{"compound": "NaUSiO5", "space_group": "C2/c", "method": "r2SCAN+U", "average QTAIM charge of Na [e]": 0.90, "average QTAIM charge of U [e]": 2.94, "average QTAIM charge of Si [e]": 3.31, "average QTAIM charge of O [e]": -1.43}
{"compound": "orthorhombic N4 Y1 Zr3", "space_group": "Cmmm", "method": "DFT (r2SCAN)", "stiffness matrix element C44 [GPa]": 142, "stiffness matrix element C55 [GPa]": 194, "stiffness matrix element C66 [GPa]": 142}
{"compound": "VCr3Al", "space_group": "Cm", "method": "DFT (r2SCAN)", "logarithmic volume derivative of the magnetic moment": 1.88, "modulus of hydrostatic compression [GPa]": 114}
{"compound": "Gd4Zr3O12", "space_group": "P-1", "method": "r2SCAN shifted to the HSE06 gap", "refractive index n (λ → ∞)": 2.03, "electronic dielectric constant": 4.10, "index of refraction n for 589 nm light": 2.06, "optical birefringence (λ → ∞)": 0.036, "optical birefringence at 589 nm": 0.038, "Abbe's number": 43}